Relaxed structures from a DFT study of a free-standing (101) film of 6 cation layers cut from tetragonal (P42/nmc) ZrO2; indexed on a 3.6 × 3.6 × 5.2 Å cell, with 2 H2O taken up on each face per 45 Å² cell

They can include metastable forms, forms that only their symmetry keeps from distorting, and reference structures, such as a clean host or a free molecule. Many lattices were held, and may come from another functional. Learned potentials proposed many of the starting structures, and made any amorphous part.

A film (8 H, 52 O and 24 Zr atoms), relaxed in r2SCAN+rVV10:
84
Lattice="7.1895 0 0 3.5947 6.3247 0 0 0 34.1" pbc="T T F"
H 1.796 2.341 7.016
H 5.391 2.34 7.015
O 1.796 1.459 7.397
O 5.391 1.459 7.396
H 3.597 0.109 7.639
H 7.192 0.109 7.639
O 3.594 6.23 8.585
O 7.19 6.23 8.584
O 5.391 3.647 9.002
O 8.986 3.647 9.003
Zr 1.797 1.358 9.401
Zr 5.392 1.358 9.4
Zr 3.594 4.4 9.691
Zr 7.189 4.4 9.691
O 3.594 2.147 10.108
O 7.189 2.147 10.108
O 5.394 5.835 10.476
O 8.988 5.835 10.476
O 3.597 4.323 11.689
O 7.192 4.323 11.689
O 1.797 1.636 12.036
O 5.391 1.636 12.036
Zr 5.391 5.684 12.538
Zr 8.986 5.684 12.538
Zr 3.594 2.443 12.629
Zr 7.188 2.443 12.629
O 3.594 0.17 13.162
O 7.189 0.17 13.162
O 5.395 3.814 13.485
O 8.99 3.814 13.485
O 3.597 2.325 14.669
O 7.192 2.325 14.669
O 5.392 5.953 14.984
O 8.986 5.953 14.984
Zr 5.392 3.654 15.539
Zr 8.986 3.654 15.539
Zr 3.594 0.454 15.589
Zr 7.189 0.454 15.589
O 3.594 4.487 16.145
O 7.189 4.487 16.145
O 1.799 1.784 16.461
O 5.394 1.784 16.461
O 3.597 0.307 17.643
O 7.192 0.307 17.643
O 5.392 3.928 17.959
O 8.987 3.928 17.959
Zr 1.797 1.636 18.514
Zr 5.392 1.636 18.514
Zr 3.594 4.761 18.565
Zr 7.189 4.761 18.565
O 3.594 2.462 19.12
O 7.189 2.462 19.119
O 5.394 6.089 19.435
O 8.989 6.089 19.435
O 3.597 4.6 20.618
O 7.192 4.6 20.618
O 1.797 1.918 20.94
O 5.392 1.918 20.94
Zr 5.391 5.97 21.475
Zr 8.986 5.97 21.475
Zr 3.594 2.73 21.563
Zr 7.189 2.73 21.562
O 3.594 0.453 22.067
O 7.189 0.452 22.068
O 5.394 4.089 22.412
O 8.989 4.089 22.412
O 3.597 2.578 23.625
O 7.192 2.578 23.625
O 5.391 6.264 23.992
O 8.986 6.264 23.992
Zr 5.391 4.011 24.411
Zr 8.985 4.011 24.411
Zr 3.594 0.73 24.699
Zr 7.188 0.729 24.698
O 3.594 4.765 25.098
O 7.188 4.764 25.099
O 1.799 2.181 25.515
O 5.393 2.181 25.515
H 1.798 1.976 26.46
H 5.395 1.976 26.46
O 3.595 0.628 26.703
O 7.19 0.629 26.701
H 3.595 6.073 27.084
H 7.19 6.072 27.085

A film (8 H, 52 O and 24 Zr atoms), relaxed in r2SCAN+rVV10:
84
Lattice="7.1895 0 0 3.5947 6.3247 0 0 0 34.8" pbc="T T F"
H 5.421 0.946 7.013
H 1.629 1.979 7.346
O 5.402 1.695 7.615
O 1.737 1.225 7.93
H 0.342 0.141 8.129
H 3.252 0.132 8.087
O 10.537 6.119 8.83
O 7.334 6.205 8.891
O 5.42 3.685 9.346
O 9.008 3.597 9.446
Zr 5.418 1.337 9.566
Zr 1.847 1.442 9.98
Zr 3.638 4.42 10.033
Zr 7.211 4.414 10.034
O 7.151 2.12 10.47
O 3.693 2.152 10.495
O 5.362 5.846 10.805
O 8.958 5.878 10.829
O 3.593 4.348 12.045
O 7.172 4.334 12.034
O 1.817 1.69 12.297
O 5.407 1.617 12.528
Zr 5.398 5.665 12.9
Zr 8.997 5.721 12.87
Zr 3.623 2.47 12.986
Zr 7.199 2.462 12.984
O 3.571 0.179 13.509
O 7.232 0.189 13.511
O 5.389 3.827 13.842
O 8.981 3.823 13.828
O 3.592 2.338 15.023
O 7.197 2.34 15.023
O 5.397 5.949 15.345
O 8.998 5.966 15.318
Zr 3.603 0.458 15.936
Zr 7.197 0.465 15.933
Zr 5.401 3.661 15.908
Zr 8.991 3.659 15.874
O 3.595 4.492 16.505
O 7.201 4.499 16.486
O 1.8 1.787 16.806
O 5.397 1.784 16.808
O 3.601 0.31 17.988
O 7.194 0.312 17.987
O 5.404 3.93 18.29
O 8.987 3.924 18.308
Zr 1.803 1.638 18.857
Zr 5.398 1.632 18.862
Zr 3.599 4.76 18.886
Zr 7.197 4.763 18.922
O 3.603 2.472 19.449
O 7.193 2.455 19.476
O 5.403 6.083 19.77
O 8.985 6.083 19.773
O 3.6 4.596 20.952
O 7.192 4.598 20.968
O 1.837 1.913 21.284
O 5.365 1.913 21.287
Zr 5.391 5.956 21.807
Zr 9.004 5.955 21.812
Zr 7.196 2.699 21.927
Zr 3.6 2.758 21.895
O 7.197 0.48 22.265
O 3.602 0.407 22.499
O 5.386 4.083 22.757
O 8.998 4.08 22.755
O 7.189 2.545 23.967
O 3.594 2.578 23.992
O 5.334 6.292 24.318
O 9.066 6.286 24.31
Zr 3.609 0.654 24.811
Zr 5.391 4.007 24.762
Zr 9.008 4.006 24.763
Zr 7.2 0.764 25.236
O 7.198 4.827 25.35
O 3.604 4.74 25.451
O 1.589 2.276 25.948
O 5.589 2.258 25.935
H 2.151 1.961 26.682
H 5.052 1.965 26.695
O 3.586 0.879 26.864
O 7.198 0.402 27.186
H 3.559 0.126 27.457
H 7.205 1.152 27.787

A film (8 H, 52 O and 24 Zr atoms), relaxed in r2SCAN+rVV10:
84
Lattice="7.1895 0 0 3.5947 6.3247 0 0 0 34.4" pbc="T T F"
H 1.799 2.353 6.991
H 5.393 2.357 6.991
O 1.798 1.472 7.372
O 5.391 1.475 7.37
H 3.593 0.125 7.614
H 7.192 0.126 7.613
O 3.594 6.246 8.558
O 7.191 6.246 8.559
O 5.392 3.662 8.976
O 8.988 3.661 8.977
Zr 1.798 1.372 9.377
Zr 5.393 1.371 9.374
Zr 3.595 4.416 9.664
Zr 7.19 4.415 9.664
O 3.596 2.162 10.084
O 7.19 2.162 10.082
O 5.392 5.848 10.449
O 8.987 5.848 10.45
O 3.595 4.337 11.663
O 7.19 4.337 11.663
O 1.798 1.647 12.005
O 5.393 1.646 12.007
Zr 5.392 5.693 12.512
Zr 8.988 5.694 12.512
Zr 3.596 2.454 12.595
Zr 7.19 2.454 12.6
O 3.595 0.182 13.133
O 7.19 0.181 13.134
O 5.393 3.822 13.454
O 8.986 3.821 13.454
O 3.596 2.334 14.637
O 7.19 2.333 14.639
O 5.395 5.958 14.951
O 8.986 5.958 14.95
Zr 5.391 3.658 15.507
Zr 8.989 3.658 15.507
Zr 3.596 0.463 15.554
Zr 7.19 0.458 15.559
O 3.595 4.496 16.105
O 7.19 4.49 16.121
O 1.799 1.786 16.427
O 5.392 1.786 16.427
O 3.596 0.311 17.608
O 7.191 0.309 17.61
O 5.388 3.927 17.921
O 8.992 3.927 17.922
Zr 1.798 1.638 18.48
Zr 5.392 1.638 18.481
Zr 3.596 4.762 18.54
Zr 7.19 4.761 18.511
O 3.595 2.455 19.096
O 7.19 2.472 19.073
O 5.389 6.085 19.392
O 8.993 6.085 19.393
O 3.6 4.599 20.587
O 7.193 4.597 20.576
O 1.764 1.914 20.909
O 5.424 1.916 20.91
Zr 5.398 5.96 21.43
Zr 8.974 5.957 21.431
Zr 7.19 2.758 21.519
Zr 3.594 2.702 21.551
O 3.592 0.481 21.892
O 7.186 0.409 22.121
O 5.404 4.087 22.381
O 8.986 4.082 22.377
O 3.607 2.548 23.592
O 7.203 2.58 23.614
O 5.451 6.296 23.945
O 8.912 6.285 23.935
Zr 7.175 0.658 24.441
Zr 5.395 4.011 24.386
Zr 8.969 4.008 24.386
Zr 3.588 0.764 24.857
O 3.59 4.828 24.977
O 7.183 4.743 25.072
O 2.016 2.281 25.572
O 5.215 2.251 25.55
H 1.455 1.963 26.307
H 5.738 1.967 26.322
O 7.213 0.878 26.494
O 3.595 0.406 26.808
H 7.249 0.122 27.083
H 3.586 1.156 27.409
